Task: estimate the r2SCAN on r2SCAN+rVV10 geometries result for a surface Y atom (bonded to 5 O, and to O of the adsorbate; 1.5 Å below the adsorbate-free surface's top heavy atom; one of 2 alike) beside reacted hexafluoroacetylacetone (enol) (split into C5HF6O2 (on Y) and H (on O)) on bixbyite-phase Y2O3(111) after hydroxylation, with 3.1 OH/nm² in bridging positions (coverage 0.52 × 10¹⁴ cm⁻²) (remark: other products may be lower).
Answer: ground-state q_Bader(Y) 2.23 e, Y Bader charge (core-hole state, incl. hole charge) 2.55 e and range (max − min) of Y 3d5/2 shifts over like atoms in the initial-state approximation 0.28 eV

Q: What does r2SCAN give for a substitutional Al impurity at the Ti site neighboring a substitutional Y impurity at the Ti site in anatase TiO2 (#141) (charge -2, atom: Y with 6 O at 2.10 to 2.25 Å, part of the defect)?
A: The Y Bader charge q (ground state) is 2.21 e.

Q: What does r2SCAN give for Y migration by the interstitial mechanism in Ta4N5 (I4/m)?
A: The Bader charge of Y in the lowest-energy configuration is 1.70 e, the μ(Y) in the lowest-energy state is 0 Bohr magnetons, the ground-state relaxation volume is 12.5 Å^3 and the d_min(Y-N) in the lowest-energy configuration is 2.27 Å.

Task: estimate the r2SCAN result for a substitutional Y impurity at the Hf site neighboring a F interstitial defect in monoclinic HfO2 (#14) (charge -2, atom: Y with 7 O at 2.19 to 2.42 Å and 1 F at 2.43 Å, part of the defect).
Answer: Y Bader charge q (ground state) 2.24 e

Q: What does r2SCAN give for vacancy-assisted Y migration in cubic ZrC (#225) (substituting for Zr, as a complex with a vacant Zr site)?
A: The Bader charge of Y in the lowest-energy configuration is 1.73 e, the μ(Y) in the lowest-energy state is 0.11 Bohr magnetons, the ground-state relaxation volume is 7.0 Å^3 and the d_min(Y-C) in the lowest-energy configuration is 2.39 Å.

Task: estimate the r2SCAN result for interstitial Y in amorphous Ta2O5 (charge state +3, averaged over cells) (remark: a learned potential made the glass).
Answer: q_Bader(Y) at the starting point of migration 2.31 e, total magnetization at the starting point of the migration path 0.0 Bohr magnetons, nearest-neighbour distance of Y in the initial state of migration 2.20 Å and network deformation energy of the glass in the initial configuration of the diffusion hop 3.23 eV

Q: What does r2SCAN give for a substitutional Y impurity at the Al site neighboring a substitutional Zn impurity at the Al site in corundum (Al2O3) (charge -1, atom: Y with 6 O at 2.04 to 2.33 Å, part of the defect)?
A: The Y Bader charge q (ground state) is 2.18 e.